Calculated properties

Compound	Symmetry	Theory	Remark	Energy of mixing ΔE_mix (reference states: RhPdO₂ and RhPtO₂, both in space group R-3m) [meV per atom]
O₄PdPtRh₂	#10	hybrid DFT (HSE06)	doubtful: it includes the strain energy of another functional's geometry	0.723